Calculations on Zr2NbC2N [I4/mmm] with MACE-MPA-0 (machine-learned potential) yield a G_Hill of 169.8 GPa, a modulus of elasticity (Hill average) of 422.6 GPa, a c11 of 488.1 GPa, a c12 of 184.0 GPa, a c13 of 137.9 GPa and a c33 of 584.4 GPa.

With MACE-MPA-0 (machine-learned potential), we obtain for Br1 K2 Na1 O1 [P4/mmm] a G_Hill of 15.89 GPa, a modulus of elasticity (Hill average) of 39.60 GPa, a c11 of 41.07 GPa, a c12 of 14.52 GPa, a c13 of 15.43 GPa and a c33 of 65.88 GPa.

With PET-OMat-S (machine-learned potential), we obtain for Ca1 Mn2 N1 P1 [Cmcm] a G_Hill of 78.05 GPa, a modulus of elasticity (Hill average) of 195.4 GPa, an isotropic Poisson ratio (VRH) of 0.252, a speed of sound (longitudinal, polycrystalline) of 6.840 km/s, a polycrystalline transverse sound velocity of 3.939 km/s and a Debye temperature Θ_D from the average sound velocity of 555.7 K.

Calculations on Hg1 Pb2 Sn3 Te6 [Cm] with SevenNet-l3i5 (machine-learned potential) yield a G_Hill of 16.55 GPa, a modulus of elasticity (Hill average) of 42.95 GPa, an isotropic Poisson ratio (VRH) of 0.298, a speed of sound (longitudinal, polycrystalline) of 2.820 km/s, a polycrystalline transverse sound velocity of 1.514 km/s and a Debye temperature Θ_D from the average sound velocity of 156.4 K.

With LDA, we obtain for Sb2 Sn2 Te5 [P3̄m1] a G_Hill of 27.90 GPa, a modulus of elasticity (Hill average) of 68.91 GPa, a c11 of 85.81 GPa, a c12 of 21.93 GPa, a c13 of 30.41 GPa and a c33 of 56.85 GPa.

Calculations on Mg1 O2 Sr1 [P4/mmm] with MACE-MPA-0 (machine-learned potential) yield a G_Hill of 70.18 GPa, a modulus of elasticity (Hill average) of 171.2 GPa, a c11 of 188.8 GPa, a c12 of 54.52 GPa, a c13 of 55.48 GPa and a c33 of 209.6 GPa.

With PET-OMat-S (machine-learned potential), we obtain for Ag1 Cu1 Y1 [Cmcm] a G_Hill of 24.53 GPa, a modulus of elasticity (Hill average) of 66.43 GPa, an isotropic Poisson ratio (VRH) of 0.354, a speed of sound (longitudinal, polycrystalline) of 3.877 km/s, a polycrystalline transverse sound velocity of 1.844 km/s and a Debye temperature Θ_D from the average sound velocity of 227.6 K.

Calculations on Mg4 O5 Zn1 [I4/mmm] with PET-OMat-S (machine-learned potential) yield a G_Hill of 103.6 GPa, a modulus of elasticity (Hill average) of 254.1 GPa, a c11 of 307.4 GPa, a c12 of 51.94 GPa, a c13 of 104.2 GPa and a c33 of 260.1 GPa.

With PET-OMat-S (machine-learned potential), we obtain for Bi3 S1 Se2 Te3 Tl3 [Cm] a G_Hill of 14.52 GPa, a modulus of elasticity (Hill average) of 37.07 GPa, an isotropic Poisson ratio (VRH) of 0.277, a speed of sound (longitudinal, polycrystalline) of 2.495 km/s, a polycrystalline transverse sound velocity of 1.386 km/s and a Debye temperature Θ_D from the average sound velocity of 143.0 K.

Calculations on double perovskite LiLa₂NbO₆ with PBEsol yield a G_Hill of 55.18 GPa, a modulus of elasticity (Hill average) of 140.5 GPa, an isotropic Poisson ratio (VRH) of 0.273, a speed of sound (longitudinal, polycrystalline) of 5.333 km/s and a polycrystalline transverse sound velocity of 2.980 km/s.

Calculations on Al1 S1 Sb1 Zn1 [R3m] with PET-OMat-S (machine-learned potential) yield a G_Hill of 26.78 GPa, a modulus of elasticity (Hill average) of 68.12 GPa, a c11 of 84.44 GPa, a c12 of 31.50 GPa, a c13 of 26.51 GPa and a c33 of 112.2 GPa.

With PET-OMAD-S (machine-learned potential), we obtain for Cd3IrAu2 [P4/mmm] a G_Hill of 28.48 GPa, a modulus of elasticity (Hill average) of 79.47 GPa, a c11 of 150.3 GPa, a c12 of 104.1 GPa, a c13 of 121.3 GPa and a c33 of 144.0 GPa.